First-principles data

compound & symmetry & system & functional & remark & result \\
\hline
ordered In$_{0.5}$Ga$_{0.5}$As & - & Ga primary knock-on atom (PKA), CuAu-ordered zinc-blende lattice, recoiling atom coordinated by 4 As, 144-atom supercell at 0 K, launched roughly 3° away from [100] (51° from the nearest bonded neighbour), 1.9 Å impact parameter on the As atom 4.5 Å ahead, one trajectory, recoil energy 17.2 eV & DFT-r2SCAN & not checked against measurements & trajectory's peak potential energy above that of the defect-free crystal 13.73 eV \\
cubic indium monophosphide (InP) & F$\bar{4}$3m, cubic & P primary knock-on atom (PKA), single 9.09 eV recoil event, 4 In nearest neighbours, 144-atom supercell at 0 K, initial velocity ~3° from [111] and 68° from the vector to one of those neighbours, aimed to miss the In atom 4.4 Å ahead by 2.2 Å & r2SCAN molecular dynamics & - & PE at 437.81 fs, referenced to the perfect lattice 6.86 eV \\
indium gallium zinc oxide (InGaZnO$_4$) & - & O primary knock-on atom (PKA), layered, Ga/Zn-ordered, axes b < a < c, PKA bonded to 1 Ga and 3 In, 182-atom supercell, 0 K, recoil ~3° off [010], 43° from the closest bond direction, impact parameter 0.2 Å to the O atom 3.3 Å ahead, single trajectory, recoil energy 15.7 eV & HSE06 on r2SCAN geometries & not checked against measurements; may be off, as a trajectory didn't conserve energy well; may depend on the k-points and the cell's size & trajectory's peak potential energy above that of the defect-free crystal 12.54 eV \\
cubic boron nitride (BN) & F$\bar{4}$3m, cubic & N primary knock-on atom (PKA), one 32.6 eV recoil event along [-0.08 -1 -0.75] in a 184-atom cell at 0 K, 4-fold coordinated by B, launched 33° from the vector to a bonded neighbour, initial line of flight passing 0.4 Å from the N atom 2.5 Å ahead & RPBE on r2SCAN geometries & not checked against measurements & trajectory's peak potential energy above that of the defect-free crystal 25.40 eV \\